a C dangling bond (backed by three Si, a C adatom over a second-layer C) near the interface of SiO2 on the polar faces of 4H-SiC (0.5 Å into the amorphous SiO2 from interface 1, the Si face, (0001), of 4H-SiC against SiO2, total charge 0, reaction: C• + H2 → C-H + H) was studied in HISS (remark: one path at one site in one model; the released atom ends up bonded, not free; the same calculation in HSE06 missed its lab check), where its forward activation energy equals 0.64 eV, its reverse barrier equals 3.03 eV and its energy of the final state relative to the initial state equals -2.39 eV.
Si_3≡Si• near SiO₂ on Si₀.₇₅Ge₀.₂₅(001) strained to the Si lattice (0.8 Å into the Si0.75Ge0.25 from interface 2, total charge -1, reaction: Si-H + H in a bond of the channel → bare Si + H2) was studied in HSE06 (remark: one path at one site in one model; the bonds that change differ from those named; the reactants have a lower arrangement; this method missed its lab check), where its forward activation energy equals 0.88 eV.
a regular In-O bond near the interface of amorphous Al2O3 on amorphous In3GaZn2O8 (1.7 Å into the amorphous In3GaZn2O8 from interface 1, total charge 0, reaction: In-O + H2 → In-H + H-O) was studied in r2SCAN (remark: one path at one site in one model; may include a change elsewhere in the stack; not checked against measurements), where its forward activation energy equals 0.51 eV.
Within r2SCAN, near-interface oxygen vacancy in a-SiO₂/a-InGaZnO₄, structural model 2 (1.3 Å into the amorphous InGaZnO4 from interface 2, total charge +1, reaction: H in the O vacancy → the vacancy + H on a nearby anion) (remark: one path at one site in one model; not checked against measurements) is found to have a forward activation energy of 1.11 eV.
an O vacancy near the interface of monoclinic HfO₂(001) on amorphous SiO₂ (0.2 Å into the monoclinic HfO2 from interface 1, total charge +2, reaction: H in the O vacancy + H on a nearby anion → the vacancy + H2) was studied in HISS (remark: one path at one site in one model; the bonds that change differ from those named; may include a change elsewhere in the stack; more than one step, with one saddle converged; not checked against measurements), where its forward activation energy equals 2.74 eV and its reverse barrier equals 4.32 eV.
V_O near the a-HfO₂/a-In₂O₃ interface (1.0 Å into the amorphous HfO2 from interface 1, total charge 0, reaction: the O vacancy + H2 → 2 H on its cations) was studied in r2SCAN+rVV10 (remark: one path at one site in one model; an end point may not be fully relaxed; may include a change elsewhere in the stack; more than one step, with one saddle converged; not checked against measurements), where its forward activation energy equals 0.17 eV.
Within r2SCAN, a 2Ga+1Al-backed N dangling-bond trap near Si₃N₄ on polar-face Al₀.₂₅Ga₀.₇₅N (1.0 Å into the Al0.25Ga0.75N from interface 2, the N face, (000-1), of Al0.25Ga0.75N against Si3N4, total charge 0, reaction: N-H + H′2 → N-H′ + HH′) (remark: one path at one site in one model; an end point may not be fully relaxed; more than one step, with one saddle converged; not checked against measurements) is found to have a forward activation energy of 1.57 eV.
a regular B-N bond near the interface of h-BN on monolayer MoS2 (1.8 Å into the h-BN from interface 1, total charge 0, reaction: among the atoms of B-N + H2, a step that breaks H-H and forms B-H and N-H) was studied in HSE06+D3(BJ) (remark: one path at one site in one model; a more direct path may be much lower; an end point may not be fully relaxed; may include a change elsewhere in the stack; not checked against measurements), where its forward activation energy equals 1.73 eV and its reverse barrier equals 0.55 eV.
Within RPBE, a near-interface N dangling bond back-bonded to two Si for Si₃N₄ on Si(001) (3.3 Å into the amorphous Si3N4 from interface 1, total charge 0, reaction: N-H + H′2 → N-H′ + HH′) (remark: one path at one site in one model; not checked against measurements) is found to have a forward activation energy of 2.81 eV, a reverse barrier of 3.09 eV and an energy of the final state relative to the initial state of -0.28 eV.
Within HISS, a Si₂Ge-back-bonded Ge dangling bond near the interface of SiO₂ with strain-free Si₀.₅Ge₀.₅(001) (0.5 Å into the Si0.5Ge0.5 from interface 2, total charge 0, reaction: Ge• + H2 → Ge-H + H) (remark: one path at one site in one model; the released atom ends up bonded, not free; the reactants have a lower arrangement; the same calculation in HSE06 missed its lab check) is found to have a forward activation energy of 0.44 eV and an energy of the final state relative to the initial state of -0.81 eV.
ordinary oxygen site in the vicinity of the interface of amorphous Al₂O₃ on amorphous InGa₃Zn₂O₈ (5.1 Å into the amorphous Al2O3 from interface 2, total charge +1, reaction: O-H → H on another O, sought towards the channel's middle) was studied in HISS (remark: one path at one site in one model; not checked against measurements), where its forward activation energy equals 0.53 eV, its reverse barrier equals 1.93 eV and its energy of the final state relative to the initial state equals -1.39 eV.
Within HISS, near-interface N vacancy in Al₂O₃/GaN(0001) (0.9 Å into the GaN from interface 2, the N face, (000-1), of GaN against Al2O3, total charge +2, reaction: H in the N vacancy → the vacancy + H on a nearby anion) (remark: one path at one site in one model; not checked against measurements) is found to have a forward activation energy of 2.17 eV.